At the non-spin-polarized r²SCAN+rVV10//rev-vdW-DF2 in VASP level, SiCl3N(CH3)2* → SiCl2N(CH3)2* + Cl* on the (210) surface of TiSi (remark: the same calculation in rev-vdW-DF2 missed its lab check; these minima needn't be the lowest) shows a reverse barrier from the local minimum just after the transition state of 1.302 eV.